Computed values

Si(100)-(2×1) fully terminated by H–Si–Si–OH dimers, all oriented the same way along the row, reaction O-H* + Ti(NMe2)4 → O-Ti(NMe2)3* + HNMe2 (first ligand exchange), computational cell spanning 1.18 nm^2; RPBE//r²SCAN+rVV10 (remark: r2SCAN+rVV10 missed its lab check on barriers); activation energy from the adsorbed state 0.01 eV; ETS relative to the separated reactants 0.97 eV; E(TS) − E(adsorbed products) 0.98 eV; largest energy rise from any state to any later state along the reaction coordinate, including product desorption 0.97 eV
the reaction MoI4* → MoI3* + I* on Mo(110) precovered with 10.7 NH per nm², 1.12 nm² cell; harmonic transition-state theory on rev-vdW-DF2 (remark: this method missed its lab check on clean surfaces' barriers; the barrier may be far too high, as the path may not begin at the reactant's lowest pose; the layer rearranges into a higher form than its reference, and a lower one may exist; may be too fast, as any rise to the separated fragments isn't counted); log10(sr) at 300 °C, with sr the reactive sticking coefficient without blocking by the layer 0.0
aqueous Si-O hydrolysis of low-k OSG (cluster model Si(CH3)(OH)2-OSiH3), extra explicit H2O: 6, medium: pure water, mechanism: associative; LC-ωPBE-D3(BJ)/SMD//B3LYP-D4 (remark: this method missed its lab check; the change with temperature is unreliable); log10 of the pseudo-first-order Eyring rate constant per bond in s⁻¹ at 80 °C in pure water -4.0; log10 of the pseudo-first-order Eyring rate constant per bond in s⁻¹ at 160 °C in pure water -2.9
zinc-blende gallium(III) arsenide, interstitial tantalum atom, N↑ − N↓ equivalent to 3 μB at q = +2 and 2 μB at q = +1; hybrid DFT (HSE06) (remark: from an extrapolated curve; such barriers missed their lab check, and real ones can be far lower); classical barrier to electron trapping by the defect in charge state +2, from configuration-coordinate curves 0.11 eV
Al(111) (clean surface), ordered monolayer of the phosphonic acid C12H27O3P (R-PO(OH)2 → RPO3* + H2, R = dodecyl), packing density 3.63 molecules/nm², 1 per supercell; rev-vdW-DF2 (remark: this kind of calculation missed its lab check); monolayer thickness (top atom of the uncoated surface to top atom of the molecules, excluding H) 13.1 Å
a-In-Ga-O (cation ratio In:Ga = 1:5), In atom (bonded to 6 O; 3.53 Å from the defect) at an O vacancy (charge 0; the missing O was bonded to 3 Ga; nearest metals Ga at 1.4 Å, Ga at 1.8 Å, Ga at 2.2 Å, Ga at 3.4 Å and Ga at 3.4 Å); DFT (r2SCAN) (remark: such values missed their lab check, which had only other elements; a learned potential made the glass); ¹¹⁵In NQCC (C_Q) 238 MHz; electric field gradient asymmetry parameter 0.84
aqueous oxidation of the Si-Si bond of SiH2-SiH2 in the ring SiH2(SiH2)5 (a cluster model of amorphous silicon) by H2O2, 3 additional explicit water molecules, 1 M etchant, stepwise oxidation; ωB97M-V/SMD//B3LYP-D4 (remark: this method missed its lab check; in ωB97M-V/SMD it lies below a neighboring minimum, so is no barrier from that side); G(TS1) − ΣG(isolated reactants) at 25 °C (Si–O bond formation and 2 H transfers) 105.4 kJ/mol
reconstructed β-Si3N4(0001) without any termination, one impact of a neutral 25 eV N atom, normal incidence, impact line 1.78 Å from a N atom 0.8 Å below the top and 0.46 Å from a Si atom 1.9 Å below the top, slab at 0 K; r²SCAN molecular dynamics (remark: not checked against measurements; one trajectory, not a mean); relaxed N depth below the highest host atom (negative above), for the N that stays -1.0 Å; N_broken, slab bonds still broken between remaining atoms after relaxing 3; post-relaxation number of new bonds between the remaining slab atoms 1
single Mg-for-Si substitution 4.5 Å deep in the Mo/Si-terminated (110) slab of tetragonal MoSi2; rev-vdW-DF2; height of Mg relative to the top atomic plane of the clean surface -4.53 Å; shift of Mg from its lattice site 0.05 Å; Mg–Si nearest-neighbour distance 2.61 Å; Mg–Mo nearest-neighbour distance 2.68 Å; QTAIM charge of Mg 1.48 e; largest host-lattice atomic displacement u_max 0.12 Å
triclinic ordered GeSe0.75S0.25 in P-1, No. 2, interstitial silicon atom, atomically ordered alloy; r²SCAN+rVV10; dNN(Si–S) at q = +4 2.14 Å; dNN(Si–S) at q = +2 2.14 Å; dNN(Si–S) at q = 0 2.13 Å; dNN(Si–S) at q = -2 2.11 Å
α-quartz silicon dioxide, bismuth on the silicon site, charge 0, spin 1/2, about C1 symmetry, nucleus: Bi with 4 O at 2.02 to 2.11 Å, part of the defect, 2.11 Å from the atom with the most spin; DD-PBE0 on HSE06 geometries; site spin magnetisation (Voronoi-cell integration) 0.230 electrons
h-BN in P63/mmc, Be on B's site next to N on B's site, at the measured lattice, charge 0, spin 1/2, about Cs symmetry, nucleus: N with 3 N at 1.34 to 1.40 Å, part of the defect and with the most spin; hybrid DFT (HSE06); ¹⁴N principal hyperfine coupling constant (smallest in magnitude) 5.25 MHz; intermediate-magnitude principal value of the ¹⁴N hyperfine tensor 5.34 MHz; ¹⁴N hyperfine A-tensor eigenvalue with the largest absolute value 99.5 MHz; part of the ¹⁴N hyperfine constant a_iso due to core-electron spin polarization -32.7 MHz
baddeleyite (zirconium oxide), native oxygen interstitial neighboring niobium on the zirconium site, charge -2, spin 1/2, about C1 symmetry, nucleus: O with 1 Nb at 2.04 Å, 3 Zr at 2.14 to 2.85 Å and 1 O at 2.32 Å, 2.04 Å from the atom with the most spin; hybrid DFT (HSE06); principal component of A(¹⁷O) with the smallest absolute value 4.13 MHz; ¹⁷O HFC principal value Aii (second largest in magnitude) 5.94 MHz; ¹⁷O A-tensor eigenvalue of largest magnitude -7.36 MHz; core-polarization contribution to the ¹⁷O isotropic hyperfine coupling constant 1.23 MHz
V_O + 2 H near the m-HfO2(001)/a-SiO2 interface, interface 1, 5.9 Å deep in the monoclinic HfO2; hybrid DFT (HSE06) (remark: one site in one model; its depth differs with its charge; this method missed its lab check); isotropic HFCC (177Hf) of the atom with the largest spin population, charge state -1 -51.0 MHz
Sn-for-Zn substitution at the (21-30) 180° domain wall of wurtzite-structure ZnO, IDB* wall with one kink per 2.5 unit cells, moving by kink propagation, q = +2, wall area per defect 89 Å²; r²SCAN+rVV10 (remark: not checked against measurements; uncorrected for its images' field, which can attract the wall); domain-wall step barrier through the defect, easier direction 0.127 eV; harder-direction activation barrier for a domain-wall step across the defect 0.131 eV; overall energy barrier for the domain wall to pass the defect, easier direction 0.794 eV; largest overall uphill energy for the domain wall to get past the defect, harder of the two directions 0.806 eV
chlorine-covered silicon (001)-2×1 surface with its in-plane lattice parameter changed by −1.5%, reaction Sn (second layer) + Si (top layer) → Sn (top layer) + Si (second layer) (direct exchange between the top two layers; the two bonded atoms swap places directly, with no adatom or vacancy to help), 2.29 nm² simulation cell; RPBE//r²SCAN+rVV10 (remark: not checked against measurements); reaction barrier, largest energy increase from a minimum to a saddle 2.40 eV; reverse reaction barrier, largest minimum-to-saddle-point rise 2.51 eV